{"formula": "RuN3Cl2", "sg": "C2/m", "xc": "r2SCAN", "electronic permittivity by r2SCAN": 3.94}
{"formula": "intermetallic RbSnBi", "sg": "P63mc, No. 186", "xc": "r2SCAN", "electronic permittivity by r2SCAN": 14.38}
{"formula": "Ga4SnO8 (gallium tin oxide)", "sg": "C2/m, No. 12", "xc": "r2SCAN", "electronic permittivity by r2SCAN": 3.64}
{"formula": "KCuThS3 (potassium copper thorium sulfide)", "sg": "Cmcm, No. 63", "xc": "r2SCAN", "electronic permittivity by r2SCAN": 5.27}
{"formula": "CuAl2Si2As5", "sg": "C2, No. 5", "xc": "r2SCAN", "electronic permittivity by r2SCAN": 11.55}
{"formula": "α-Bi2O2(SeO3)", "sg": "Aem2, No. 39", "xc": "r2SCAN", "electronic permittivity by r2SCAN": 4.78}
{"formula": "Be6Al4Si8C11N4", "sg": "Cm", "xc": "r2SCAN", "electronic permittivity by r2SCAN": 5.92}
{"formula": "BaAu2SnTe4 (barium gold tin telluride)", "sg": "P-421c, No. 114", "xc": "r2SCAN", "electronic permittivity by r2SCAN": 8.59}
{"formula": "boron nitride", "sg": "F-43m, No. 216", "xc": "r2SCAN", "electronic permittivity by r2SCAN": 4.45, "experiment": "electronic permittivity 4.5 (zincblende)"}
{"formula": "BeCo2O4 (beryllium cobalt oxide)", "sg": "Imma, No. 74", "xc": "r2SCAN", "electronic permittivity by r2SCAN": 7.56}
{"formula": "SrWSiN4", "sg": "P1, No. 1", "xc": "r2SCAN", "electronic permittivity by r2SCAN": 4.93}
{"formula": "δ-lanthanum metaborate", "xc": "r2SCAN", "electronic permittivity by r2SCAN": 3.51}
{"formula": "magnesium molybdate", "sg": "C2/m, No. 12", "xc": "r2SCAN", "electronic permittivity by r2SCAN": 2.43}
{"formula": "SiAs4S4", "sg": "I-4, No. 82", "xc": "r2SCAN", "electronic permittivity by r2SCAN": 6.77}
{"formula": "Ga4Si2As2TeSe3", "sg": "P3m1, No. 156", "xc": "r2SCAN", "electronic permittivity by r2SCAN": 8.53}
{"formula": "LiAl2PS2", "sg": "Pnnm, No. 58", "xc": "r2SCAN", "electronic permittivity by r2SCAN": 4.85}